Calculated properties

crystal  symmetry  system  functional  remark  result
Sn2Si3CGe4  No. 8  -  RPBE  doubtful: it includes the strain energy of another functional's geometry  heat of formation 0.27 eV/atom
β-SrSi2  I41/amd  -  r2SCAN  -  density of states within about 0.2 eV of the Fermi energy 0.270 states/eV per atom
HfTi2N3 (hafnium titanium nitride)  No. 139  -  revPBE  -  density of states within about 0.4 eV of the Fermi energy 0.383 states/eV per atom
Re2AlB2 (rhenium aluminum boride)  No. 65  (110)-oriented surface, d_slab = 11.7 Å  r2SCAN  -  work function φ 4.84 eV
ordered Sn0.2Si0.8C  No. 160  B incorporated on the C sublattice (B_C) (site 4 of 5), on 1 of 15 sublattice sites  SCAN  -  calculated largest energy gap near the Fermi level 1.571 eV; calculated gap between the highest occupied and lowest unoccupied levels 0.000 eV
ordered Mg0.75Zn0.25O  No. 12  (010)-oriented surface, d_slab = 6.0 Å  PBEsol  -  ionization potential 4.83 eV
ZrSnSe4 (zirconium tin selenide)  No. 10  two-dimensional structure, 2-layer slab  PBE+D3(BJ)  -  work function φ 5.82 eV
InAl2PAs2  No. 44  (100)-oriented surface, d_slab = 6.1 Å  PBE  -  surface energy σ 0.70 J/m2
Ga4Te2SeS  P3m1  neutral Ga vacancy (site 4 of 4), 32-atom cell, from the pure elements  LDA  doubtful: it includes the strain energy of another functional's geometry  E_f 1.91 eV
sodium tetrathiostannate  No. 114  (001)-oriented surface, d_slab = 10.4 Å  PBEsol  -  conduction band minimum below the vacuum level 3.80 eV
BN  P-6m2  neutral N interstitial, 48-atom cell  rSCAN  -  total spin magnetic moment of the cell 1 μB; maximum atom-resolved spin moment 0.156 μB
ZrTiO4  I-4m2  (100) surface, 3.9 Å film  HSE06  -  ionization potential 8.27 eV